Computed values

Compound, Symmetry, Case, Method, E_surf [J m-2]
SrLaFeO4, I4mm, (101) surface, r2SCAN+U, 1.17
Co₇Y₂B₃, "P6/mmm, No. 191", (10-10) facet, r2SCAN, 2.39
In₈Na, "I4/mmm, No. 139", (110) facet, r2SCAN, 0.35
BiAu₂, "Fd-3m, No. 227", (211) facet, r2SCAN, 0.69